DFT results

* O-vacancy center near the interface of a nitrided SiO2 gate dielectric on polar-oriented 4H-SiC, 2.3 Å into the amorphous SiO2 from interface 1, the Si face, (0001), of 4H-SiC against nitrided SiO2, total charge 0, reaction: among the atoms of Si-Si + HF, a step that breaks Si-Si and F-H and forms Si-H, Si-H and Si-F: r2SCAN+rVV10 (remark: one path at one site in one model; not checked against measurements) E_IS − E(site⁰) − E(HF, gas) -0.15 eV, energy of the final state with respect to the neutral site plus free HF 0.03 eV
* an O vacancy near the interface of SiO2 on relaxed Si0.25Ge0.75(001), 0.1 Å into the Si0.25Ge0.75 from interface 1, total charge 0, reaction: Si-Si + HF → Si-F + H-Si: HSE06 (remark: one path at one site in one model; an end point may not be fully relaxed; not checked against measurements) E_IS − E(site⁰) − E(HF, gas) 0.02 eV, TS energy referenced to the separated reactants, neutral site and gas-phase HF 1.93 eV, energy of the final state with respect to the neutral site plus free HF 0.12 eV